Calculated properties

| Formula | Case | Method | Remark | Result |
|---|---|---|---|---|
| ferroelectric orthorhombic hafnium(IV) oxide | Al-Si pair (AlHf–SiHf), charge 0, spin 1/2, about C1 symmetry, nucleus: Hf with 7 O at 2.05 to 2.41 Å, 2.41 Å from the atom with the most spin | HSE06 hybrid DFT | a lower, rearranged state exists; the electron may be partly the host's own | atomic spin population (Voronoi partitioning) -0.006 electrons; d contribution to the site's PAW-sphere spin magnetisation -0.004 electrons |
| 4H-carborundum | S-F pair (S_C–F_i), 4H polytype, charge 0, spin 1/2, on the hexagonal site of C, about Cs symmetry, nucleus: Si with 4 C at 1.88 to 1.92 Å, 5.79 Å from the atom with the most spin | PBEsol on HSE06 geometries | probably depends on the cell's size; a mean over unlike nuclei or directions | atomic spin population (Voronoi partitioning) 0.012 electrons |